r2SCAN predicts that ScCu4ZnAl2 (space group R-3m) has a 3p orbital population per Al atom (occupied states) of 3.0 and a mean energy of the filled aluminum 3p states measured from the Fermi level of -3.40 eV.
r2SCAN+rVV10 gives C₁₂H₅Cl₅ (space group P-1, triclinic) a 2p orbital population per C atom (occupied states) of 3.0, a 1s orbital population per H atom (occupied states) of 0.7, a DOS-weighted average of E − E_VBM over occupied H 1s states of -5.64 eV, a 3p orbital population per Cl atom (occupied states) of 5.1 and a DOS-weighted average of E − E_VBM over occupied Cl 3p states of -3.11 eV.